DFT results

According to r2SCAN on HSE06 geometries, Ge on Y's site next to N on O's site in cubic Y2O3 (space group Ia-3) (charge +1, spin 1/2, on the Y site with 6 O at a mean 2.28 Å, about C1 symmetry) has a total spin population on the Ge atoms of -0.01 electrons, a total spin population on the N atoms of 0.84 electrons, a total spin population on the O atoms of 0.16 electrons and a total spin population on the Y atoms of 0.01 electrons.
According to DD-PBE0 on HSE06 geometries, the Ge-vacancy pair (Ge_Zr–V_O) in monoclinic zirconia (charge -1, spin 1/2, on the O site with 3 Zr at a mean 2.09 Å, about C1 symmetry) has a total spin population on the Ge atoms of 0.44 electrons, a total spin population on the O atoms of 0.27 electrons and a total spin population on the Zr atoms of 0.29 electrons.
According to hybrid DFT (HSE06), Mo substituting for Ge in rutile germanium dioxide (charge +1, spin 1/2, about D2h symmetry) has a total spin population on the Ge atoms of 0.05 electrons, a total spin population on the Mo atoms of 0.82 electrons and a total spin population on the O atoms of 0.12 electrons.